* short-circuited Al(111)/HfO<sub>2</sub>(001)/Al(111) capacitor with a polar Pca2_1 film, 8 cation planes thick, fcc Al strained to fit the film, abrupt single-domain model, polarization counted from cubic fluorite: PBEsol with a finer k-mesh on r²SCAN+rVV10 geometries (remark: the same calculation in HSE06 missed its lab check; the electrode is strained by up to 7.3%) conduction-band offset from the electrode Fermi level (P away from the interface) 1.54 eV, electron barrier Φ<sub>e</sub> at the interface with positive bound polarization charge 1.58 eV, hole Schottky barrier height with polarization pointing away from the interface 2.83 eV, p-type Schottky barrier with polarisation pointing towards the interface 2.79 eV
* SiC [#186], 4H polytype, in uniaxial strain normal to (0001), lateral lattice held: RPBE true axial stress σ<sub>t</sub> under 1.2% tensile strain 6.05 GPa, true axial stress σ<sub>t</sub> under 3% tensile strain 14.4 GPa, true axial stress σ<sub>t</sub> under 6% tensile strain 26.4 GPa, true axial stress σ<sub>t</sub> under 9% tensile strain 35.5 GPa, true axial stress σ<sub>t</sub> under 12% tensile strain 41.2 GPa, true axial stress σ<sub>t</sub> under 15% tensile strain 42.7 GPa
* bixbyite In2O3 [Ia-3], N on O's site next to interstitial H, charge +1, spin 1/2, about C1 symmetry, nucleus: In with 5 O at 2.14 to 2.32 Å and 1 N at 2.15 Å, 2.15 Å from the atom with the most spin: r²SCAN on HSE06 geometries (remark: this charge is never the stable one) site spin magnetisation (Voronoi-cell integration) -0.006 electrons
* SiO<sub>2</sub> (nitrided) on SiC (4H polytype, (11-20) plane), N atom (bonded to 3 Si at 1.69 to 1.85 Å; 1.7 Å from the defect's centre; 0.8 Å into the 4H-SiC from the interface) at a Si dangling bond (backed by two C and one N) (charge +1; 0.9 Å into the 4H-SiC from the interface) in a stack: PBEsol ΔSCF on HSE06 geometries (remark: atoms' shifts narrowly missed their lab check; one small model of the interface) XPS binding energy of N 1s with respect to the valence band edge of 4H-SiC, calibrated to a single experimental line 397.74 eV
* complexation equilibrium [Zn(H<sub>2</sub>O)<sub>6</sub>]²⁺ + F⁻ ⇌ [ZnF(H<sub>2</sub>O)<sub>5</sub>]⁺ + H<sub>2</sub>O in water: DLPNO-CCSD(T)/CBS//B3LYP-D4 plus ωB97M-V/SMD solvation with no outer waters (remark: the same calculation in ωB97M-V/SMD missed its lab check; the method's mean absolute error on like measurements is 9.5 log units) log10 of the stability constant at 25 °C 14.8
* AlMe2(OiPr) adsorbed on Si(100)-(2×1), with one F on each dimer atom, coverage 0.85 per nm², intact: RPBE-D3//r²SCAN+rVV10 (remark: not checked against measurements; counts from the monomer, though the vapour can be largely dimers; at best metastable, as a reacted form is lower in r2SCAN+rVV10) E<sub>ads</sub> (negative for stable adsorption) -0.78 eV
* wurtzite AlN [#186], Al-site C: r²SCAN with HSE06 band edges (remark: such peaks were too low in GaN; this method missed its lab check on levels) E<sub>em</sub> (radiative h⁺ capture, initial charge 0) 2.60 eV
* wurtzite GaN, Ga-site Fe, charge -1, spin 2, about Cs symmetry, nucleus: Ga with 4 N at 1.90 to 1.96 Å, 3.19 Å from the atom with the most spin, mean of 2 alike: HSE06 C<sub>Q</sub>(⁶⁹Ga) -13.5 MHz, nuclear quadrupole coupling asymmetry η 0.19, site spin magnetisation (Voronoi-cell integration) 0.005 electrons, PAW-sphere s spin population of the atom 0.001 electrons, net p-electron spin within the atom's projector augmented-wave sphere 0.001 electrons, atomic d spin population ρ<sub>d</sub> (PAW sphere) 0.002 electrons
* Pca2₁ ZrO<sub>2</sub> with 6.25% Al on cation sites, compensated by vacancies on 1.56% of O sites, (111) film at +1% biaxial strain, one quasi-random Zr30Al2O63 cell, uniform polarization reversal with the polar and spacer layers swapping roles: HSE06 on r²SCAN+rVV10 geometries (remark: not checked against measurements) ΔE<sub>sw</sub> (switching barrier) 25.1 meV per formula unit
* surface reaction Mo(NH<sub>2</sub>)(OH)(ads) + H(ads) → Mo(NH<sub>2</sub>)(ads) + H<sub>2</sub>O(ads) on Mo/N-terminated β-Mo<sub>2</sub>N(001): harmonic transition-state theory on RPBE//rev-vdW-DF2 (remark: a much lower path may exist) log10 of the reverse rate coefficient in s⁻¹ per surface site at 300 °C, for unit coverages of the reacting species 7.4
* amorphous HfO<sub>2</sub> surface bearing 6.7 OH groups per nm², pyridine adsorbed, 1.19 nm² cell: transition-state theory on rev-vdW-DF2//r²SCAN+rVV10 (remark: not checked against measurements; one patch of a glass that a learned potential made) activation energy of non-dissociative desorption at 250 °C (Arrhenius) 1.06 eV, log10 of the rate constant for non-dissociative desorption in s⁻¹ at 150 °C 4.3, log10 of the rate constant for non-dissociative desorption in s⁻¹ at 250 °C 6.8, log10 of the rate constant for non-dissociative desorption in s⁻¹ at 350 °C 8.4, log10 of the rate constant for non-dissociative desorption in s⁻¹ at 450 °C 9.6
* dried a-SiO<sub>2</sub> substrate with strained Si exposed at the surface and free OH at 1.4 groups/nm², butanethiol adsorbed, 1.45 nm² cell: r²SCAN+rVV10 (remark: one patch of a glass that a learned potential made; the slab has a lower form) change in the cell's dipole moment on adsorption (positive if its positive end points outward) 0.61 e Å, zero-point correction to the adsorption energy, ΔE<sub>ZPE</sub> 0.07 eV, harmonic ΔS of adsorption at 250 °C and 1 bar -192 J/(mol K)
* first intermediate in the aqueous oxidation of the Si-H bond of Si(GeH3)2(OH)-H (a cluster model of SiGe) by peracetic acid, 3 further explicit waters, etchant at 1 mol/L, multistep oxidation; at this point: adduct: B3LYP-D4/C-PCM distance between the central Si and the leaving H 1.486 Å
* niobium arsenide NbAs [#109], unsupported (100) film with a thickness of 0.69 nm, made, 4 atomic layers, 300 K, current along [010]: PBEsol + non-self-consistent spin-orbit coupling on rescaled r²SCAN geometries (remark: not checked against measurements; a slightly lower magnetic state may exist) ballistic conductance per unit width at E − E<sub>F</sub> = -0.2 eV 3.70 G₀/nm, ballistic conductance per unit width at E − E<sub>F</sub> = -0.1 eV 4.42 G₀/nm, ballistic conductance per unit width at E − E<sub>F</sub> = +0.1 eV 3.07 G₀/nm, ballistic conductance per unit width at E − E<sub>F</sub> = +0.2 eV 3.11 G₀/nm
* ruthenium silicide RuSi [#221], (100)-oriented surface, outer planes as cut: Ru/Si/Ru/Si at depths of 0.0/1.5/2.9/4.4 Å: RPBE//rev-vdW-DF2 (remark: not checked against measurements) E<sub>vac</sub> − E<sub>F</sub> 4.16 eV
* reaction GeH<sub>2</sub>(OH)(g) → GeH<sub>2</sub>(g) + OH(g): CCSD(T)//ωB97X-D3(BJ) (remark: not checked against measurements) bond strength (BDE, 0 K) 3.15 eV
* amorphous InGaZnO4 of low density (4.75 g/cm³), In atom (bonded to 4 O and 1 H; to 4 O without the defect; 2.12 Å from the defect) at interstitial H (charge -1; as H on metal; nearest metals Zn at 1.7 Å, In at 2.1 Å, Zn at 2.9 Å, In at 2.9 Å and Ga at 3.3 Å): r²SCAN (remark: such values missed their lab check, which had only other elements; a learned potential made the glass; usually not the lowest form at this charge) indium-115 quadrupolar coupling C_Q -259 MHz, asymmetry parameter of the nuclear quadrupole interaction 0.73
* gaseous TiHF2⁻, triplet, anion of: difluorohydridotitanium: ωB97X-D3(BJ) Ti–H distance 1.833 Å, r(Ti-F) (center to ligand) 1.878 Å, θ_F-Ti-F 132 °, θ(F–Ti–H) 114 °
* short-circuited Re(0001)/HfO<sub>2</sub>(001)/Re(0001) capacitor with a polar Pca2_1 film, 8 cation planes thick, hcp Re strained to fit the film, abrupt single-domain model, polarization counted from cubic fluorite: r²SCAN+rVV10 (remark: not checked against measurements; the electrode is strained by up to 5.3%) out-of-plane electric field in the film (negative when opposite to the polarization) 6.1 MV/cm
* amorphous 2:1:1 indium-gallium-zinc oxide, In atom (neighbours O at 2.08, 2.15, 2.21, 2.21, 2.23 and 2.37 Å; nearest metal In at 3.04 Å; 2.6 Å from the defect) at interstitial H (charge +1; as a hydroxyl; nearest metals Ga at 2.5 Å, In at 2.6 Å, In at 2.6 Å, Zn at 2.8 Å and In at 2.9 Å): HSE06 on r²SCAN geometries (remark: such values missed their lab check, which had only other elements; a learned potential made the glass) indium-115 quadrupolar coupling C_Q -218 MHz, asymmetry parameter of the nuclear quadrupole interaction 0.53
* reactant complex of the gas-phase insertion TiCpCl3 + SiCl2 → Ti(SiCl3)CpCl2, singlet: ωB97X-D3(BJ) ΔS with respect to the free reactants at 298 K and 1 bar -177.6 J/(mol K), total Hirshfeld charge of the reactant 1 fragment 0.13 e
* single Cr atom on freestanding graphene containing a C monovacancy at 4% biaxial tension, where it lands: r²SCAN+rVV10 (remark: this method missed its lab check) distance of the atom from the monolayer mid-plane 0.97 Å
* gaseous Ni(allyl)⁺, singlet, cation of: (allyl)nickel: B2GP-PLYP-D3(BJ)//ωB97X-D3(BJ) E<sub>el</sub>(S = 1) − E<sub>el</sub>(S = 0) 0.90 eV
* a bilayer of MoSSe (Se-Mo-S from the bottom) on MoSe2 in AbA CaC stacking, sites lettered from the bottom, anions in capitals, strained to a common lattice: LDA (remark: not checked against measurements) energy difference ΔE with respect to the AbA BcB stacking order -1.43 meV per unit cell, perpendicular distance between facing atomic planes of neighbouring layers 3.066 Å, dipole potential step (upper vacuum relative to lower vacuum) -654.6 mV, interlayer shear frequency ω<sub>S</sub> in the rigid-layer model 20.8 cm^-1, out-of-plane rigid-layer mode frequency 31.3 cm^-1